Simulation summary

Experiment gives Rh (Fm-3m) a work function of 4.6 eV (photoelectric). At the r2SCAN+rVV10 on rescaled PBEsol geometries level, the (210) surface of Rh (Fm-3m) (unreconstructed, vicinal to (110)) (remark: not checked against measurements; run without spin, though a magnetic state lies lower) shows an electron work function of 4.7 eV.

According to r²SCAN, the (111) surface of MgO (Fm-3m) (17.0 Å slab, relaxed in the 1×1 cell, cut between atomic planes 1.21 Å apart, with O outermost on one side and Mg on the other) (remark: may depend on the slab's thickness) has an electron work function (on the side cut with O outermost) of 6.8 eV and an electron work function (on the side cut with Mg outermost) of 5.0 eV.

According to GGA-PBEsol, Al(111) with 1/4 ML of substitutional Ti in the topmost layer (remark: the added element's arrangement is assumed) has an electron work function of 4.2 eV.